First-principles data

We ran r2SCAN on HSE06 geometries on Sn(Hf)–In(Hf) in monoclinic hafnium oxide (charge 0, spin 1/2, about C1 symmetry, nucleus: O with 3 Hf at 2.04 to 2.19 Å, 2.68 Å from the atom with the most spin) (remark: a lower, rearranged state exists; in a test radical the isotropic part was over 25% off the all-electron value) and found that its isotropic part of the ¹⁷O hyperfine tensor is -15.2 MHz and its anisotropic part b of the ¹⁷O hyperfine interaction (A∥ = a_iso + 2b) is -13.4 MHz.